Calculated properties

According to derived from AFQMC on cohesion (with the RPA's size correction), AgCu2AsS4 (I-42m) has an electron correlation contribution to the cohesive energy of 1.98 eV per atom.
At the derived from AFQMC on cohesion (with the RPA's size correction) level, stannite silver zinc tin sulfide shows an electron correlation contribution to the cohesive energy of 1.52 eV per atom.
According to derived from AFQMC on cohesion (with the RPA's size correction), Ag2CuAsS4 (No. 121) has an electron correlation contribution to the cohesive energy of 1.87 eV per atom.
According to derived from AFQMC on cohesion (with the RPA's size correction), beryllium molybdate (No. 82) has an electron correlation contribution to the cohesive energy of 2.64 eV per atom.
According to derived from AFQMC on cohesion (with the RPA's size correction), argutite (germanium dioxide) has an electron correlation contribution to the cohesive energy of 2.23 eV per atom.
According to derived from AFQMC on cohesion (with the RPA's size correction), CaZn3O4 (No. 8) has an electron correlation contribution to the cohesive energy of 1.58 eV per atom.
According to derived from AFQMC on cohesion (with the RPA's size correction), CaMgMo2N4 (No. 164) has an electron correlation contribution to the cohesive energy of 3.73 eV per atom.
According to derived from AFQMC on cohesion (with the RPA's size correction), InGaAs2 (No. 122) has an electron correlation contribution to the cohesive energy of 1.61 eV per atom.
According to derived from AFQMC on cohesion (with the RPA's size correction), silver aluminate (No. 122) has an electron correlation contribution to the cohesive energy of 1.76 eV per atom.
At the derived from AFQMC on cohesion (with the RPA's size correction) level, CsInO2 (No. 122) shows an electron correlation contribution to the cohesive energy of 1.83 eV per atom.
At the derived from AFQMC on cohesion (with the RPA's size correction) level, RaBiO3 (No. 87) shows an electron correlation contribution to the cohesive energy of 2.49 eV per atom.
At the derived from AFQMC on cohesion (with the RPA's size correction) level, chalcopyrite BeGeAs2 shows an electron correlation contribution to the cohesive energy of 1.68 eV per atom.